Computed values

We ran HSE06 on the point defect Re<sub>C</sub> in diamond (C) (net spin 2 μB at charge +1 and 1 μB at charge 0) (remark: such values missed their lab check) and found that its relaxation energy (charge +1, from the geometry of charge 0) is 0.04 eV, its Huang Rhys factor (charge +1, from the geometry of charge 0) is 0.40, its effective phonon energy (charge +1, along the +1/0 configuration coordinate) is 90 meV, its relaxation energy (charge 0, from the geometry of charge +1) is 0.04 eV, its Huang Rhys factor (charge 0, from the geometry of charge +1) is 0.40 and its effective phonon energy (charge 0, along the +1/0 configuration coordinate) is 91 meV.
We ran HSE06 on the (C<sub>Si</sub> + V<sub>O</sub>) complex in quartz (SiO<sub>2</sub>) in P3<sub>2</sub>21 (net spin 0 μB at charge +2 and 1 μB at charge +1, in a metastable form at charge +2) (remark: one charge is never the lowest (negative U); such values missed their lab check) and found that its relaxation energy (charge +2, from the geometry of charge +1) is 2.31 eV and its relaxation energy (charge +1, from the geometry of charge +2) is 2.79 eV.
We ran HISS on the point defect Si<sub>La</sub> in hexagonal La<sub>2</sub>O<sub>3</sub> in P-3m1 (net spin 0 μB at charge +1 and 1 μB at charge 0) (remark: one charge is never the lowest (negative U); depends on the cell's size; such values missed their lab check) and found that its relaxation energy (charge +1, from the geometry of charge 0) is 1.13 eV, its Huang Rhys factor (charge +1, from the geometry of charge 0) is 36, its effective phonon energy (charge +1, along the +1/0 configuration coordinate) is 26 meV and its effective phonon energy (charge 0, along the +1/0 configuration coordinate) is 26 meV.
When the point defect B<sub>Mg</sub> in periclase (MgO) (net spin 0 μB at charge +1 and 1 μB at charge 0) is calculated with HISS (remark: from an extrapolated curve; such values missed their lab check), the relaxation energy (charge 0, from the geometry of charge +1) is 2.05 eV and the Huang Rhys factor (charge 0, from the geometry of charge +1) is 25.
When Ti on Ge's site in Ge4Se3S in P-1 (an ordered alloy, on the 2i site with 1 S + 2 Se neighbours at a mean 2.53 Å) is calculated with DD-RSH-CAM (remark: unreliable, as a larger cell changes the relaxation energy greatly; this method missed its lab check on levels), the relaxation energy (electron capture at charge +1) is 0.21 eV and the mean phonon energy (electron capture at charge +1) is 28 meV.
When a vacancy of Te in zinc-blende CdTe in F-43m (net spin 1 μB at charge +1 and 0 μB at charge 0) is calculated with DD-r2SCAN (remark: one charge is never the lowest (negative U); such values missed their lab check), the relaxation energy (charge +1, from the geometry of charge 0) is 0.66 eV and the relaxation energy (charge 0, from the geometry of charge +1) is 1.24 eV.
We ran HISS on the point defect Bi<sub>Zr</sub> in monoclinic ZrO<sub>2</sub> (net spin 0 μB at charge +1 and 1 μB at charge 0) (remark: one charge is never the lowest (negative U); such values missed their lab check) and found that its relaxation energy (charge +1, from the geometry of charge 0) is 1.19 eV, its Huang Rhys factor (charge +1, from the geometry of charge 0) is 19, its effective phonon energy (charge +1, along the +1/0 configuration coordinate) is 58 meV, its relaxation energy (charge 0, from the geometry of charge +1) is 1.29 eV, its Huang Rhys factor (charge 0, from the geometry of charge +1) is 22 and its effective phonon energy (charge 0, along the +1/0 configuration coordinate) is 55 meV.
We ran HSE06 on the (V<sub>Ga</sub> + H<sub>i</sub>) complex in β-Ga<sub>2</sub>O<sub>3</sub> in C2/m (on the Ga site with 4 O neighbours at a mean 1.84 Å, net spin 2 μB at charge 0 and 1 μB at charge -1, in a metastable form at charge 0) (remark: one charge is never the lowest (negative U); the spin is unsure; such values missed their lab check) and found that its relaxation energy (charge 0, from the geometry of charge -1) is 1.00 eV, its Huang Rhys factor (charge 0, from the geometry of charge -1) is 24, its effective phonon energy (charge 0, along the 0/-1 configuration coordinate) is 34 meV, its relaxation energy (charge -1, from the geometry of charge 0) is 1.52 eV, its Huang Rhys factor (charge -1, from the geometry of charge 0) is 36 and its effective phonon energy (charge -1, along the 0/-1 configuration coordinate) is 37 meV.
When Au on B's site in zinc-blende BP in F-43m is calculated with DD-RSH-CAM (remark: unreliable, as a larger cell changes the relaxation energy greatly), the relaxation energy (hole capture at charge -1) is 0.10 eV and the mean phonon energy (hole capture at charge -1) is 83 meV.
When the point defect W<sub>i</sub> in monoclinic HfO<sub>2</sub> (net spin 1 μB at charge +5 and 0 μB at charge +4) is calculated with HSE06 (remark: the spin is unsure; an unsure charge correction; such values missed their lab check), the relaxation energy (charge +5, from the geometry of charge +4) is 0.83 eV, the Huang Rhys factor (charge +5, from the geometry of charge +4) is 19, the effective phonon energy (charge +5, along the +5/+4 configuration coordinate) is 36 meV, the relaxation energy (charge +4, from the geometry of charge +5) is 0.85 eV, the Huang Rhys factor (charge +4, from the geometry of charge +5) is 19 and the effective phonon energy (charge +4, along the +5/+4 configuration coordinate) is 36 meV.
When the (Al<sub>Si</sub> + C<sub>i</sub>) complex in c-Si (net spin 1 μB at charge 0 and 0 μB at charge -1, in a metastable form at charge -1) is calculated with DD-r2SCAN (remark: such values missed their lab check), the relaxation energy (charge 0, from the geometry of charge -1) is 0.09 eV, the Huang Rhys factor (charge 0, from the geometry of charge -1) is 2.8, the effective phonon energy (charge 0, along the 0/-1 configuration coordinate) is 32 meV, the relaxation energy (charge -1, from the geometry of charge 0) is 0.09 eV, the Huang Rhys factor (charge -1, from the geometry of charge 0) is 2.7 and the effective phonon energy (charge -1, along the 0/-1 configuration coordinate) is 34 meV.
When interstitial N in bixbyite In2O3 in Ia-3 (net spin 1 μB at charge +2 and 2 μB at charge +1) is calculated with DD-r2SCAN (remark: from an extrapolated curve; such values missed their lab check), the relaxation energy (charge +2, from the geometry of charge +1) is 2.81 eV and the relaxation energy (charge +1, from the geometry of charge +2) is 3.58 eV.
We ran HSE06 on Ir on Al's site in wurtzite AlN in P63mc (net spin 1 μB at charge +1 and 2 μB at charge 0) (remark: such values missed their lab check) and found that its relaxation energy (charge +1, from the geometry of charge 0) is 0.70 eV, its Huang Rhys factor (charge +1, from the geometry of charge 0) is 13, its effective phonon energy (charge +1, along the +1/0 configuration coordinate) is 47 meV, its relaxation energy (charge 0, from the geometry of charge +1) is 0.73 eV, its Huang Rhys factor (charge 0, from the geometry of charge +1) is 13 and its effective phonon energy (charge 0, along the +1/0 configuration coordinate) is 47 meV.
When the (N<sub>O</sub> + Sn<sub>In</sub>) complex in InGaZnO<sub>4</sub> in P2/m (with its cations ordered, on the In site with 6 O neighbours at a mean 2.19 Å and the O site with 1 Ga + 3 In neighbours at a mean 2.15 Å, net spin 1 μB at charge +1 and 0 μB at charge 0) is calculated with HSE06 (remark: the pair isn't bound at some charges; such values missed their lab check), the relaxation energy (charge +1, from the geometry of charge 0) is 0.94 eV, the Huang Rhys factor (charge +1, from the geometry of charge 0) is 29, the effective phonon energy (charge +1, along the +1/0 configuration coordinate) is 27 meV, the relaxation energy (charge 0, from the geometry of charge +1) is 1.10 eV, the Huang Rhys factor (charge 0, from the geometry of charge +1) is 31 and the effective phonon energy (charge 0, along the +1/0 configuration coordinate) is 31 meV.
We ran HSE06 on the (C<sub>N</sub> + H<sub>i</sub>) complex in beta-Si<sub>3</sub>N<sub>4</sub> (on the N site with 3 Si neighbours at a mean 1.74 Å, net spin 1 μB at charge -1 and 0 μB at charge -2, in a metastable form at charge -2) (remark: one charge is never the lowest (negative U); the pair isn't bound at some charges; such values missed their lab check) and found that its relaxation energy (charge -1, from the geometry of charge -2) is 1.91 eV, its Huang Rhys factor (charge -1, from the geometry of charge -2) is 40, its effective phonon energy (charge -1, along the -1/-2 configuration coordinate) is 44 meV, its relaxation energy (charge -2, from the geometry of charge -1) is 1.40 eV, its Huang Rhys factor (charge -2, from the geometry of charge -1) is 24 and its effective phonon energy (charge -2, along the -1/-2 configuration coordinate) is 52 meV.
When the (N<sub>O</sub> + H<sub>i</sub>) complex in wurtzite ZnO (net spin 1 μB at charge +1 and 0 μB at charge 0, in a metastable form at charge 0) is calculated with HSE06 (remark: such values missed their lab check), the relaxation energy (charge 0, from the geometry of charge +1) is 1.02 eV.
When the point defect Mn<sub>Si</sub> in sinoite (Si<sub>2</sub>N<sub>2</sub>O) (net spin 2 μB at charge +1 and 3 μB at charge 0) is calculated with DD-r2SCAN (remark: such values missed their lab check), the relaxation energy (charge +1, from the geometry of charge 0) is 0.95 eV, the Huang Rhys factor (charge +1, from the geometry of charge 0) is 17, the effective phonon energy (charge +1, along the +1/0 configuration coordinate) is 48 meV, the relaxation energy (charge 0, from the geometry of charge +1) is 1.06 eV, the Huang Rhys factor (charge 0, from the geometry of charge +1) is 19 and the effective phonon energy (charge 0, along the +1/0 configuration coordinate) is 49 meV.
We ran r2SCAN on F on O's site in HfZrO4 in Pc (on the O site with 1 Hf + 2 Zr neighbours at a mean 2.11 Å, net spin 0 μB at charge +1 and 1 μB at charge 0, in a metastable form at charge +1) (remark: such values missed their lab check) and found that its relaxation energy (charge +1, from the geometry of charge 0) is 0.75 eV, its Huang Rhys factor (charge +1, from the geometry of charge 0) is 15, its effective phonon energy (charge +1, along the +1/0 configuration coordinate) is 40 meV and its effective phonon energy (charge 0, along the +1/0 configuration coordinate) is 26 meV.
When the point defect Pt<sub>Ga</sub> in zinc-blende GaP in F-43m (net spin 0 μB at charge -1 and 1 μB at charge -2) is calculated with r2SCAN (remark: the spin is unsure; a lower electronic state was found; such values missed their lab check), the relaxation energy (charge -1, from the geometry of charge -2) is 0.25 eV, the Huang Rhys factor (charge -1, from the geometry of charge -2) is 18, the effective phonon energy (charge -1, along the -1/-2 configuration coordinate) is 13 meV, the relaxation energy (charge -2, from the geometry of charge -1) is 0.19 eV, the Huang Rhys factor (charge -2, from the geometry of charge -1) is 16 and the effective phonon energy (charge -2, along the -1/-2 configuration coordinate) is 10 meV.
We ran DD-r2SCAN on the point defect Os<sub>Ga</sub> in zinc-blende GaAs (net spin 0 μB at charge +1 and 1 μB at charge 0) (remark: such values missed their lab check) and found that its relaxation energy (charge +1, from the geometry of charge 0) is 0.15 eV, its Huang Rhys factor (charge +1, from the geometry of charge 0) is 10, its effective phonon energy (charge +1, along the +1/0 configuration coordinate) is 14 meV, its relaxation energy (charge 0, from the geometry of charge +1) is 0.15 eV, its Huang Rhys factor (charge 0, from the geometry of charge +1) is 10 and its effective phonon energy (charge 0, along the +1/0 configuration coordinate) is 14 meV.
When the point defect Ni<sub>i</sub> in α-Al<sub>2</sub>O<sub>3</sub> (net spin 2 μB at charge +2 and 1 μB at charge +1) is calculated with r2SCAN (remark: such values missed their lab check), the relaxation energy (charge +2, from the geometry of charge +1) is 1.51 eV, the Huang Rhys factor (charge +2, from the geometry of charge +1) is 20, the effective phonon energy (charge +2, along the +2/+1 configuration coordinate) is 67 meV, the relaxation energy (charge +1, from the geometry of charge +2) is 1.47 eV, the Huang Rhys factor (charge +1, from the geometry of charge +2) is 20 and the effective phonon energy (charge +1, along the +2/+1 configuration coordinate) is 65 meV.
We ran r2SCAN on Se on Zn's site in zinc-blende ZnSe in F-43m (net spin 0 μB at charge +2 and 1 μB at charge +1) (remark: a lower electronic state was found; one charge would lose its carrier to a band; such values missed their lab check) and found that its relaxation energy (charge +2, from the geometry of charge +1) is 0.50 eV, its Huang Rhys factor (charge +2, from the geometry of charge +1) is 35, its effective phonon energy (charge +2, along the +2/+1 configuration coordinate) is 13 meV, its relaxation energy (charge +1, from the geometry of charge +2) is 0.86 eV, its Huang Rhys factor (charge +1, from the geometry of charge +2) is 58 and its effective phonon energy (charge +1, along the +2/+1 configuration coordinate) is 14 meV.
We ran DD-r2SCAN on Re on W's site in 2H-WSe2 in P63/mmc (net spin 0 μB at charge +1 and 1 μB at charge 0) (remark: such values missed their lab check) and found that its relaxation energy (charge +1, from the geometry of charge 0) is 0.26 eV, its Huang Rhys factor (charge +1, from the geometry of charge 0) is 18, its effective phonon energy (charge +1, along the +1/0 configuration coordinate) is 15 meV, its effective phonon energy (charge 0, along the +1/0 configuration coordinate) is 14 meV and its emission width at 0 K (hole capture at charge 0) is 0.15 eV.
We ran DD-r2SCAN on the point defect Pt<sub>Ti</sub> in rutile TiO<sub>2</sub> in P4<sub>2</sub>/mnm (net spin 1 μB at charge -1 and 0 μB at charge -2) (remark: the spin is unsure; depends on the cell's size; such values missed their lab check) and found that its relaxation energy (charge -1, from the geometry of charge -2) is 0.40 eV, its Huang Rhys factor (charge -1, from the geometry of charge -2) is 5.9, its effective phonon energy (charge -1, along the -1/-2 configuration coordinate) is 44 meV, its relaxation energy (charge -2, from the geometry of charge -1) is 0.36 eV, its Huang Rhys factor (charge -2, from the geometry of charge -1) is 5.3 and its effective phonon energy (charge -2, along the -1/-2 configuration coordinate) is 41 meV.